Hf2RhAu3 (space group #99), under uniaxial strain of -1% in the [110] direction by DFT (r2SCAN) => volume per atom 18 Å^3/atom
In3NSb2 (space group #156) by r2SCAN+SOC => volume per atom 28 Å^3/atom
HgSb2Se2Cl2 (space group C2/m), +2.4% biaxial strain in the (001) plane by DFT (r2SCAN) => volume per atom 30 Å^3/atom
TaVPt2 (space group #69) by DFT (r2SCAN) => volume per atom 15 Å^3/atom
Cd2ZnSe3 (space group #119), under 3 GPa by DFT (PBEsol) => volume per atom 25 Å^3/atom
BaZrN2 (space group #129), under 8 GPa by BLYP => volume per atom 18 Å^3/atom
Nb2Ti3Ir (space group #166) by DFT (PBEsol) => volume per atom 16 Å^3/atom
RhNiSb (space group #129) by PET-OMat-S (machine-learned potential) => volume per atom 16 Å^3/atom
Mg6Al2N (space group #225) by DFT (r2SCAN) => volume per atom 18 Å^3/atom
Al5As2P3 (space group R3m), +0.75% biaxial strain in the (0001) plane by DFT (r2SCAN) => volume per atom 22 Å^3/atom
CaLaPtCu (space group #156) by optPBE-vdW => volume per atom 26 Å^3/atom
LaIrIn5 (space group #123) by SevenNet-l3i5 (machine-learned potential) => volume per atom 25 Å^3/atom